Computed values

| Crystal | Case | Functional | Remark | Result |
|---|---|---|---|---|
| a-InGaZnO (In:Ga:Zn = 1:1:2) | O atom (bonded to 1 In, 2 Ga and 1 Zn; 3.92 Å from the defect) at an O vacancy holding one H (charge -1; as H on metal; the missing O was bonded to 2 In and 2 Zn; nearest metals In at 1.7 Å, Zn at 1.9 Å, Zn at 2.0 Å, Zn at 2.6 Å and Zn at 3.3 Å) | LAK on r2SCAN geometries | such values missed their lab check; a learned potential made the glass; it may ionize in a larger cell; metals trap two of the electrons, and in HSE06 such forms are almost never as stable as charge +1; includes a lasting rearrangement of the glass | electric quadrupole coupling constant C_Q of the O-17 nucleus 2.70 MHz |
| aqueous cleavage of the Si-O bond of Si(OSi(OH)3)2(OH)-OSi(OH)3 (a cluster model of SiO2) by OH⁻ | 1 M etchant, 3 more waters treated explicitly, associative channel | r2SCAN-D4/SMD//B3LYP-D4 | this method missed its lab check | maximum Gibbs energy rise from the reactants or any minimum to a later transition state at 25 °C 70.6 kJ mol⁻¹; lg(k/s⁻¹) per bond from Eyring theory at 25 °C and c(etchant) = 1 mol/L 0.4 |